DFT results

1. O1 Sr2 Te1(111) surface in P4/nmm, No. 129: r²SCAN surface energy per unit area 0.39 J/m²
2. half-Heusler LiInGe: r²SCAN bulk elastic modulus 50 GPa